{"formula": "glassy (In2O3)0.481(ZnO)0.519", "xc": "r²SCAN", "remark": "a learned potential made the glass", "static dielectric constant": 15.746}
{"formula": "amorphous Hf84Al16 oxynitride with 42% N", "xc": "r²SCAN+rVV10", "remark": "a learned potential made the glass", "mass density ρm [g/cm^3]": 9.095, "Young modulus [GPa]": 161.972, "mean cation coordination number": 5.678, "bond length (mean) [angstrom]": 2.096, "ΔEf [eV per atom]": -2.763}
{"formula": "amorphous In42Si30Mg14Zn14 oxide", "xc": "r²SCAN+rVV10", "remark": "a learned potential made the glass", "constant-volume specific heat (harmonic approximation, 500 K) [J g⁻¹ K⁻¹]": 0.580, "constant-volume specific heat (harmonic approximation, 600 K) [J g⁻¹ K⁻¹]": 0.604}
{"formula": "amorphous Hf51Al49 oxynitride with 36% N", "xc": "r²SCAN+rVV10", "remark": "a learned potential made the glass; this method failed its lab check; its conductivities tend to be low", "κAF(300 K) [W/(m·K)]": 0.838, "heat diffusivity at 300 K [mm²/s]": 0.337}
{"formula": "glassy (HfO2)0.93(ZrO2)0.07", "xc": "r²SCAN+rVV10", "remark": "a learned potential made the glass; this method failed its lab check; its conductivities tend to be low", "κAF at 100 K [W/(m·K)]": 0.421, "κAF at 150 K [W/(m·K)]": 0.586, "κAF at 200 K [W/(m·K)]": 0.713, "κAF at 250 K [W/(m·K)]": 0.807, "κAF at 400 K [W/(m·K)]": 0.960, "κAF at 500 K [W/(m·K)]": 1.01}
{"formula": "glassy (Ta2O5)0.418(ZrO2)0.582", "xc": "r²SCAN+rVV10", "remark": "a learned potential made the glass", "mass density ρm [g/cm^3]": 6.828, "Young modulus [GPa]": 105.956, "mean cation coordination number": 5.951, "bond length (mean) [angstrom]": 2.036, "ΔEf [eV per atom]": -3.253}
{"formula": "glassy Ge43Sb25Se32", "xc": "r²SCAN+rVV10", "remark": "a learned potential made the glass; this method failed its lab check; its conductivities tend to be low", "κAF at 600 K [W/(m·K)]": 0.191}
{"formula": "glassy (HfO2)0.55(SrO)0.45", "xc": "r²SCAN", "remark": "a learned potential made the glass", "static dielectric constant": 14.821}
{"formula": "amorphous Si74C26 at 2.414 g/cm³", "xc": "r²SCAN+rVV10", "remark": "a learned potential made the glass; this method failed its lab check; its conductivities tend to be low", "κAF at 600 K [W/(m·K)]": 0.892}
{"formula": "amorphous Si68B27Zr5 oxynitride with 59% N", "xc": "r²SCAN+rVV10", "remark": "a learned potential made the glass", "constant-volume specific heat (harmonic approximation, 100 K) [J g⁻¹ K⁻¹]": 0.194, "constant-volume specific heat (harmonic approximation, 150 K) [J g⁻¹ K⁻¹]": 0.341, "constant-volume specific heat (harmonic approximation, 200 K) [J g⁻¹ K⁻¹]": 0.475, "constant-volume specific heat (harmonic approximation, 250 K) [J g⁻¹ K⁻¹]": 0.594, "constant-volume specific heat (harmonic approximation, 300 K) [J g⁻¹ K⁻¹]": 0.696, "constant-volume specific heat (harmonic approximation, 400 K) [J g⁻¹ K⁻¹]": 0.854}
{"formula": "amorphous Ge31Sb29S40", "xc": "r²SCAN", "remark": "a learned potential made the glass", "static dielectric constant": 20.151}
{"formula": "amorphous Ge48Si12Se40", "xc": "r²SCAN+rVV10", "remark": "a learned potential made the glass; its conductivities tend to be high", "Cahill-Pohl minimum thermal conductivity at 300 K [W/(m·K)]": 0.46, "κ_min (Cahill-Pohl, high-T limit) [W/(m·K)]": 0.48, "longitudinal elastic wave speed [km s⁻¹]": 3.41, "shear-wave velocity VS [km s⁻¹]": 1.98}
{"formula": "glassy Ge12Sb34Se54", "xc": "r²SCAN+rVV10", "remark": "a learned potential made the glass; this method failed its lab check; its conductivities tend to be low", "κAF at 100 K [W/(m·K)]": 0.141, "κAF at 150 K [W/(m·K)]": 0.150, "κAF at 200 K [W/(m·K)]": 0.153, "κAF at 250 K [W/(m·K)]": 0.155, "κAF at 400 K [W/(m·K)]": 0.157, "κAF at 500 K [W/(m·K)]": 0.157}
{"formula": "amorphous Ta70Si30 oxide", "xc": "r²SCAN+rVV10", "remark": "a learned potential made the glass; this method failed its lab check; its conductivities tend to be low", "κAF at 100 K [W/(m·K)]": 0.345, "κAF at 150 K [W/(m·K)]": 0.458, "κAF at 200 K [W/(m·K)]": 0.539, "κAF at 250 K [W/(m·K)]": 0.600, "κAF at 400 K [W/(m·K)]": 0.712, "κAF at 500 K [W/(m·K)]": 0.752}
{"formula": "glassy Si39Se61", "xc": "r²SCAN with HSE06's shift", "remark": "a learned potential made the glass; this method failed a lab check: Tauc gap, between like materials", "calculated Tauc band gap [eV]": 2.552}
{"formula": "non-crystalline NbLaBiSiOx (Nb:La:Bi:Si = 65:18:12:5)", "xc": "r²SCAN+rVV10", "remark": "a learned potential made the glass", "average Born effective charge of Bi [e]": 4.43, "average Born effective charge of La [e]": 4.56, "average Born effective charge of Nb [e]": 5.79, "average Born effective charge of O [e]": -2.45, "average Born effective charge of Si [e]": 3.94}